At the r2SCAN+rVV10//rev-vdW-DF2 level, the conversion of surface-bound N(CH3)2 and H2O into surface-bound HN(CH3)2 and OH on Mo(110) (remark: not checked against measurements) shows a ΔE of reaction with adsorbates at infinite separation of -0.76 eV.
At the rev-vdW-DF2 level, the reaction Ru(C6H6)(chd)* → Ru(cyclo[CCHCHCHCHCH])(chd)* + H* on Ru(0001) precovered with 3.8 CO per nm² (1.59 nm² cell, chd: 1,3-cyclohexadiene) (remark: this method puts whole depositions too far uphill) shows a ΔE of reaction with adsorbates at infinite separation of -2.31 eV.